DFT results

We ran HSE03+SOC on ordered Ti<sub>2</sub>CS<sub>0.5</sub>Se<sub>0.5</sub> (P-6m2) and found that its computed band gap is 0.00 eV.